Calculated properties

* TiCo<sub>4</sub>Cu<sub>3</sub> intermetallic [I4/mmm]: PBEsol total magnetic moment per atom 0.6 μB/atom
* Ge<sub>4</sub>Se<sub>2</sub>STe [Cmmm]: LDA enthalpy of formation -0.2 eV per atom